With PBE+D3(BJ), we obtain for tetragonal Ca2TeSe (space group P4/mmm, tetragonal) an energy relative to the P4/nmm order of 0.395 meV/atom.
Calculations on tetragonal HfCoNiSi2 (space group I-4m2, tetragonal) with DFT-r2SCAN (remark: doubtful: it includes the strain energy of another functional's geometry) yield an energy relative to the P4/nmm order of 30.18 meV/atom.
With revPBE, we obtain for Nb2CN (space group I4/mmm) (remark: doubtful: it includes the strain energy of another functional's geometry) an energy relative to the P4/nmm order of -12.77 meV/atom.
Calculations on tetragonal SnGeO2 (space group P4mm, tetragonal) with r2SCAN+rVV10 yield an energy relative to the P4/nmm order of 4.369 meV/atom.